First-principles data

According to r2SCAN meta-GGA, monoclinic radium calcium plutonium oxide Ra2CaPuO6 in #12 has a sizes of spin moments (with spin-orbit coupling, Pu) of 0.20 μB.
According to r2SCAN meta-GGA, tetragonal calcium palladium platinum phosphide Ca2Pd2Pt4P in #139 has a colour CIELAB (L*) of 76, a colour CIELAB (a*) of 2, a colour CIELAB (b*) of -2 and a colour CIELAB (C*) of 2.
According to r2SCAN+U shifted to the HSE06 gap, triclinic vanadium tungsten oxide V5W3O20 in #2 has a calculated onset above band gap of 0.13 eV, an onset of direct absorption at 10 per μm of 2.13 eV, a direct absorption at 589 nm of 6.3 per μm and an efficiency of an ideal solar cell 0.5 μm thick by direct absorption of 14.2 %.
According to r2SCAN meta-GGA, tetragonal cesium sodium hydride CsNaH2 in #129 has an electrons per atom (filled shells, Cs 5p) of 6.0, a band centre from the valence band top (filled shells, Cs 5p) of -8.39 eV, an electrons per atom (filled shells, H 1s) of 1.6 and a band centre from the valence band top (filled shells, H 1s) of -0.92 eV.
At the r2SCAN meta-GGA level, monoclinic Sc-Pd-Pt compound Sc4Pd3Pt2 in #12 shows a plasma frequency of 3.78 eV, a rms Fermi velocity of 4.31 ×10⁵ m/s, a resistivity times mean free path of 16.1 ×10⁻¹⁶ Ω m², a lowest plasma frequency of 3.41 eV, a highest plasma frequency of 4.37 eV and a resistivity times mean free path along best axis of 12.5 ×10⁻¹⁶ Ω m².
According to r2SCAN+rVV10, orthorhombic potassium nickel uranium selenide KNiUSe3 in #63 has a states at Fermi level with spin-orbit coupling of 0.38 per eV per atom.
According to r2SCAN meta-GGA, Y2Ti2Ge2N in I4/mmm has a states at the Fermi level per eV per atom of its element (Y 4d) of 0.48, a states at the Fermi level per eV per atom of its element (Ti 3d) of 1.03, a states at the Fermi level per eV per atom of its element (Ge 4s) of 0.010, a states at the Fermi level per eV per atom of its element (Ge 4p) of 0.24 and a states at the Fermi level per eV per atom of its element (N 2p) of 0.12.
According to r2SCAN+rVV10, tetragonal barium oxide Ba5O4 in #87 has a resistivity times mean free path along worst axis of 50.8 ×10⁻¹⁶ Ω m².